Q: What does mBEEF give for VTaNbIr (F4̄3m, #216) (in the TiTaNbIr lattice)?
A: The density of states within about 0.2 eV of the Fermi energy is 0.518 states/eV per atom.

Q: What does r2SCAN give for HfIrCo₄ (F4̄3m, #216) (remark: doubtful: the average over energy may be far from the value at the Fermi level itself, and can even change the other way)?
A: The density of states within about 0.2 eV of the Fermi energy is 0.867 states/eV per atom and the spin polarization ratio near the Fermi energy is -44.27 %.

Q: What does HSE03 give for Hf₂AlC (R3m, #160) (in the Hf₂GaC lattice)?
A: The density of states within about 0.2 eV of the Fermi energy is 0.211 states/eV per atom and the Fermi-surface average of vF is 6.777 10⁵ m/s.

Q: What does WC give for Ti₃Cu (P4/mmm, #123)?
A: The density of states within about 0.2 eV of the Fermi energy is 0.935 states/eV per atom and the Fermi-surface average of vF is 2.131 10⁵ m/s.

Q: What does optB88-vdW give for AuPt₂Zn (P4/mmm, #123)?
A: The density of states within about 0.2 eV of the Fermi energy is 0.711 states/eV per atom and the Fermi-surface average of vF is 4.326 10⁵ m/s.

Task: estimate the HSE06 result for Ba₄GeP (P4/mmm, #123) (strained +5.4% in shear between [110] and [001]).
Answer: density of states within about 0.2 eV of the Fermi energy 0.547 states/eV per atom, strain energy 2.964 meV atom⁻¹ and σ_shear 0.438 GPa

Task: estimate the r2SCAN result for C11b Cr2Al (I4/mmm) (-1% uniaxial strain along [100]).
Answer: density of states within about 0.2 eV of the Fermi energy 0.783 states/eV per atom, Fermi-surface average of vF 3.004 10⁵ m/s, strain energy 1.220 meV atom⁻¹ and uniaxial normal stress (compression negative) -3.228 GPa

Q: What does PBEsol+SOC give for SrCaIr4Ge4 (Cmmm)?
A: The density of states within about 0.2 eV of the Fermi energy is 0.278 states/eV per atom.

Task: estimate the TM result for BaCuInSn (R3m, #160).
Answer: density of states within about 0.2 eV of the Fermi energy 0.531 states/eV per atom and Fermi-surface average of vF 3.874 10⁵ m/s

Q: What does vdW-DF3-opt1 give for Na3Au2I (P4/mmm)?
A: The density of states within about 0.2 eV of the Fermi energy is 0.138 states/eV per atom.

Task: estimate the HSE06 result for Ga3B2P3Sb2 (R3m) (+0.5% biaxial strain in the (0001) plane).
Answer: density of states within about 0.2 eV of the Fermi energy 0.072 states/eV per atom, strain energy 0.591 meV atom⁻¹ and mean in-plane stress σ∥ (positive = tensile) 0.946 GPa

Q: What does WC give for RuRh₂Al₃ (P4/mmm, #123)?
A: The density of states within about 0.2 eV of the Fermi energy is 0.269 states/eV per atom.

Task: estimate the r2SCAN result for CaMg2Hg2 (I4/mmm).
Answer: density of states within about 0.2 eV of the Fermi energy 0.489 states/eV per atom

Q: What does r2SCAN-L give for ZnRuGa (Cmcm, #63)?
A: The density of states within about 0.2 eV of the Fermi energy is 0.450 states/eV per atom.

Task: estimate the r2SCAN+SOC result for Mg₃Cu₂Tl (P4/mmm, #123).
Answer: density of states within about 0.2 eV of the Fermi energy 0.268 states/eV per atom

Q: What does HSE06 give for AlB₃N₃P (R3m, #160)?
A: The density of states within about 0.2 eV of the Fermi energy is 0.034 states/eV per atom, the Hill-averaged shear modulus GH is 139.2 GPa, the Young's modulus E in the Hill approximation is 349.3 GPa, the C11 is 418.0 GPa, the C12 is 129.4 GPa and the C13 is 106.5 GPa.